Crystal	Case	Theory	Remark	Result
hydroxylated α-cristobalite SiO2(101) with 4.9 single silanols per nm²	reaction O-H* + SiMe3(NMe2) → O-SiMe2(NMe2)* + CH4 (first ligand exchange), 1.63 nm² supercell	rev-vdW-DF2//r2SCAN+rVV10	not checked against measurements	adsorption energy before reaction, E(adsorbed) − E(separated) -0.92 eV; overall reaction energy, from separated reactants to separated products -1.75 eV; reaction energy from separated reactants to separated products, best site found -1.95 eV; energy change from separated reactants to products still adsorbed on the surface -1.80 eV; E_des (product) 0.05 eV
hydroxylated α-Al2O3 substrate, (0001) face, bridging OH site density 15.3 nm⁻²	reaction O-H* + TaCl5 → O-TaCl4* + HCl (first ligand exchange), 1.37 nm² supercell	HSE06-D3(BJ)//r2SCAN+rVV10	not checked against measurements	adsorption energy before reaction, E(adsorbed) − E(separated) -1.66 eV; overall reaction energy, from separated reactants to separated products -1.04 eV; reaction energy from separated reactants to separated products, best site found -1.97 eV; energy change from separated reactants to products still adsorbed on the surface -1.54 eV; E_des (product) 0.50 eV
Al(111) clean surface	reaction MoCl5 → MoCl4* + Cl* (dissociative adsorption), 1.10 nm² supercell	rev-vdW-DF2//r2SCAN+rVV10	not checked against measurements	adsorption energy before reaction, E(adsorbed) − E(separated) -3.45 eV; reaction energy from separated reactants to product -3.99 eV; energy of reaction from isolated reactants to product, at the best site identified -4.17 eV
Si(001) surface with a 2×1 surface unit cell and H termination	reaction SiH4(g) + H* → SiH3* + H2(g) (exchange with a surface group; the two bonds swap partners) at a surface Ge atom next to Ge, 2.36 nm² supercell	ωB97M-V//r2SCAN+rVV10	not checked against measurements	adsorption energy before reaction, E(adsorbed) − E(separated) -0.26 eV; overall reaction energy, from separated reactants to separated products -0.24 eV; energy change from separated reactants to products still adsorbed on the surface -0.27 eV; E_des (product) 0.03 eV
2×1-reconstructed clean Ge(001) surface at +1.5% biaxial in-plane strain	reaction AsH3(g) → AsH2* + H* (dissociative adsorption) at the two atoms of one dimer (bare Ge and bare Ge), 2.64 nm² supercell	HSE06-D3(BJ)//r2SCAN+rVV10	not checked against measurements	adsorption energy before reaction, E(adsorbed) − E(separated) -0.95 eV; reaction energy from separated reactants to product -1.84 eV
H-terminated Si(111) with one H per top-layer Si atom	etch step (*Si)3SiF + HF(g) → (*Si)2SiF2 + *SiH (HF breaking the Si-Si back bond), 1.15 nm² supercell	r2SCAN+rVV10	not checked against measurements	E_ads of the reactant prior to reaction (more negative = stronger binding) -0.29 eV; reaction energy relative to the separated reactants -0.65 eV
uncovered monoclinic ZrO2 (-111)	etch step HF(g) → F (on 1 Zr) + H (on 1 O) (HF splitting its H-F bond, starting over Zr and O), 1.33 nm² supercell	HSE06-D3(BJ)//r2SCAN+rVV10	not checked against measurements	E_ads of the reactant prior to reaction (more negative = stronger binding) -0.33 eV; reaction energy relative to the separated reactants -2.01 eV
adsorbate-free c(4×4)β GaAs(001)	reaction PH2C(CH3)3(g) → PHC(CH3)3* + H* (dissociative adsorption) at the two atoms of one dimer (bare As and bare As), central dimer of the block, 1.28 nm² surface cell	rev-vdW-DF2//r2SCAN+rVV10	not checked against measurements	adsorption energy before reaction, E(adsorbed) − E(separated) -0.46 eV; energy of reaction from isolated reactants to product, at the best site identified -0.33 eV
β-Si3N4(0001) surface with 6.0 NH2 groups and 6.0 NH groups per nm²	etch step (*N)ZrF3 + HF(g) → *NH + ZrF4(g) (HF breaking the last Zr-N back bond; once the site has reacted with 2 HF; Zr in place of the reacting Si atom; the site also has a dative bond to *NH2), cell area 1.50 nm²	HSE06-D3(BJ)//r2SCAN+rVV10	not checked against measurements; a lower adsorbed state, with the proton already passed, may exist	E_ads = E(surface + reactant) − E(surface) − E(reactant) -0.66 eV
hydrogen-terminated GaN(0001) surface	reaction GaCH3(g) + H* → GaH(CH3)* (insertion in a surface bond) at a surface Ga atom, H-covered to 0.75 monolayer, 1.05 nm² periodic surface cell	r2SCAN+rVV10	not checked against measurements	adsorption energy before reaction, E(adsorbed) − E(separated) -2.50 eV